Computed values

* clean m-HfO2(-111), reaction Hf(OiPr)2* + iPrOH(g) → Hf(OiPr)3* + H* (on O) at a top Hf atom (originally bonded to 6 O), 1.31 nm² supercell: RPBE//r2SCAN+rVV10 (remark: not checked against measurements; a state may be metastable; crowded by its periodic images) reaction energy of the ligand's uptake 0.76 eV
* polar Pca2₁ ZrO2 with cation-site fractions of 6.25% Y and 6.25% Ta, polar-phase (001) in-plane lattice, ε∥ = -2%, this phase in its lowest-energy epitaxial orientation, single quasirandom Zr28Y2Ta2O64 supercell: LDA (remark: not checked against measurements) energy relative to the polar Pca21 film -24.0 meV per formula unit